{"formula": "AgAlTe2", "sg": "I-42d", "case": "+3% biaxial strain in the (100) plane", "xc": "r2SCAN", "hole effective mass m_h* harmonically averaged over directions [m₀]": 0.299, "strain energy [meV atom⁻¹]": 8.699, "⟨σ_∥⟩ (tension positive) [GPa]": 1.488}
{"formula": "monoclinic LuSc3C3", "sg": "Cc, monoclinic", "xc": "AM05", "calculated minimum direct band gap [eV]": 0.281}
{"formula": "tetragonal BaSb4O6", "sg": "P4/mmm, tetragonal", "case": "in the unit cell of BaV4O6", "xc": "HSE06", "calculated band gap E_g [eV]": 0.00}
{"formula": "orthorhombic CuSbTe2", "sg": "Amm2, orthorhombic", "xc": "LDA", "E_f [eV/atom]": 0.09}
{"formula": "tetragonal La2Hf2O5Se2", "sg": "I4/mmm, tetragonal", "case": "(001)-plane biaxial strain: +0.75%", "xc": "SevenNet-0 (machine-learned potential)", "strain energy [meV atom⁻¹]": 0.996, "⟨σ_∥⟩ (tension positive) [GPa]": 1.131}
{"formula": "trigonal MoW2Se3Te3", "sg": "P3m1, trigonal", "xc": "LDA+SOC", "calculated band gap E_g [eV]": 0.00}
{"formula": "trigonal Ni5PdIn9", "sg": "P31m, trigonal", "xc": "PBEsol", "lowest Γ-point phonon frequency excluding acoustic modes (imaginary reported as negative) [1/cm]": 48.62}
{"formula": "tetragonal Ce2CuRuSi2", "sg": "P-4m2, tetragonal", "xc": "TASK", "net magnetic moment μ [Bohr magnetons per atom]": 0.47}
{"formula": "CO2 phase I", "xc": "SevenNet-0 (machine-learned potential)", "remark": "doubtful: it includes the strain energy of another functional's geometry", "E_f [eV/atom]": -1.33}
{"formula": "tetragonal Cu12In3Sn", "sg": "P4/mmm, tetragonal", "xc": "HSEsol", "V/N [Å³/atom]": 13.7}
{"formula": "monoclinic Mg2SnSi2O8", "sg": "C2/m, monoclinic", "case": "in the unit cell of Mg2SnGe2O8", "xc": "HSE06", "calculated band gap E_g [eV]": 4.86}
{"formula": "In3Y4BN8", "sg": "P3m1", "case": "at 2.5 GPa", "xc": "r2SCAN", "V/N [Å³/atom]": 15.7}